PET-OMAD-S+D3(BJ) (machine-learned potential) predicts that orthorhombic bismuth sulphide has a largest normal-mode wavenumber at the simulation cell's Brillouin-zone center of 297.2 cm^-1.
PBEsol gives RhPS (space group P2_13, no. 198) a largest normal-mode wavenumber at the simulation cell's Brillouin-zone center of 459.8 cm^-1.
PBEsol gives Cd4SO3 (space group P6_3mc, no. 186) a largest normal-mode wavenumber at the simulation cell's Brillouin-zone center of 456.7 cm^-1, a ΔH_mix relative to CdS (P63mc) and CdO (P63mc) of 23.43 meV atom⁻¹, an isotropic shear modulus μ (Hill approximation) of 15.21 GPa, a modulus of elasticity (Hill average) of 43.22 GPa, an elastic tensor component C11 of 109.8 GPa and an elastic tensor component C12 of 81.18 GPa.
r2SCAN gives AuCuGa2Te3Se (space group Cm) a largest normal-mode wavenumber at the simulation cell's Brillouin-zone center of 226.8 cm^-1 and a ΔH_mix relative to AuCuGa2Te4 (I-42m) and AuCuGa2Se4 (I-42m) of 10.16 meV atom⁻¹.
PET-OMAD-S (machine-learned potential) predicts that Tl2SBr3Cl3 (space group Fmm2, no. 42) has a largest normal-mode wavenumber at the simulation cell's Brillouin-zone center of 325.9 cm^-1.
PBEsol predicts that CaSn3PbS5 (space group Imm2, no. 44) has a largest normal-mode wavenumber at the simulation cell's Brillouin-zone center of 243.3 cm^-1.
r2SCAN predicts that Zr2Ge2TeSe (space group P4mm, no. 99) has a largest normal-mode wavenumber at the simulation cell's Brillouin-zone center of 245.4 cm^-1.
HSEsol predicts that Si2SnGe (space group Cc, no. 9) has a largest normal-mode wavenumber at the simulation cell's Brillouin-zone center of 500.2 cm^-1 and a ΔH_mix relative to SiGe (C2/c) and SiSn (C2/c) of 9.777 meV atom⁻¹.
PET-MAD-S 1.6 (machine-learned potential) gives SrGaAlTe2S2 (space group Pnc2, no. 30) a largest normal-mode wavenumber at the simulation cell's Brillouin-zone center of 447.1 cm^-1 and a ΔH_mix relative to SrGaAlTe4 (P4/nbm) and SrGaAlS4 (P4/nbm) of 53.40 meV atom⁻¹.
EAM (force field) gives CuAg2 (space group Fmmm) (remark: doubtful: the cells may differ in a second way, such as a distortion that only some of them made, so their differences needn't come from the stated change) a largest normal-mode wavenumber at the simulation cell's Brillouin-zone center of 190.6 cm^-1.
HSE06 gives SrCa5Ga4As8 (space group C2, no. 5) a largest normal-mode wavenumber at the simulation cell's Brillouin-zone center of 257.6 cm^-1 and a ΔH_mix relative to Ca3Ga2As4 (C2/c) and Sr3Ga2As4 (C2/c) of 13.99 meV atom⁻¹.
HSE06 predicts that silicon(IV) selenide (space group P4_12_12, no. 92) (remark: doubtful) has a largest normal-mode wavenumber at the simulation cell's Brillouin-zone center of 461.9 cm^-1.
HSE06 predicts that RbCsZn2As2 (space group P-3m1, no. 164) has a largest normal-mode wavenumber at the simulation cell's Brillouin-zone center of 229.5 cm^-1.
SevenNet-l3i5 (machine-learned potential) gives MgHg3O4 (space group Cmmm, no. 65) a largest normal-mode wavenumber at the simulation cell's Brillouin-zone center of 400.3 cm^-1.
PBEsol gives In2GaGe3 (space group Pm, no. 6) (remark: doubtful: the differences between the cells may be largely numerical noise or rounding) a largest normal-mode wavenumber at the simulation cell's Brillouin-zone center of 154.0 cm^-1.
PBEsol predicts that SrH4O2Cl2 (space group C2/m, no. 12) has a largest normal-mode wavenumber at the simulation cell's Brillouin-zone center of 3416 cm^-1.
HISS gives ZnGa2SiAs3P (space group Cm, no. 8) a largest normal-mode wavenumber at the simulation cell's Brillouin-zone center of 471.9 cm^-1 and a ΔH_mix relative to ZnGa2SiAs4 (I-42m) and ZnGa2SiP4 (I-42m) of 4.107 meV atom⁻¹.
Hartree-Fock predicts that RbPS2 (space group Cc, no. 9) has a largest normal-mode wavenumber at the simulation cell's Brillouin-zone center of 599.7 cm^-1.
MACE-MPA-0 (machine-learned potential) predicts that Zr2Co (space group I4/mcm, no. 140) has a largest normal-mode wavenumber at the simulation cell's Brillouin-zone center of 178.3 cm^-1.
r2SCAN gives GaAl3PN2As (space group Pm, no. 6) a largest normal-mode wavenumber at the simulation cell's Brillouin-zone center of 690.5 cm^-1 and a ΔH_mix relative to GaAl3N3As (Pm) and GaAl3P3As (Pm) of 14.73 meV atom⁻¹.
MACE-MPA-0 (machine-learned potential) predicts that MnPd2PtO6 (space group Cmmm, no. 65) has a largest normal-mode wavenumber at the simulation cell's Brillouin-zone center of 616.3 cm^-1.
r²SCAN+D3(BJ) gives β-hafnium nitride bromide a largest normal-mode wavenumber at the simulation cell's Brillouin-zone center of 716.2 cm^-1.
Stillinger-Weber (force field) gives Cd2ZnSe2Te (space group Imm2, no. 44) a largest normal-mode wavenumber at the simulation cell's Brillouin-zone center of 301.5 cm^-1.
PBEsol gives tungsten triselenide (space group Pm-3m, no. 221) a largest normal-mode wavenumber at the simulation cell's Brillouin-zone center of 313.5 cm^-1.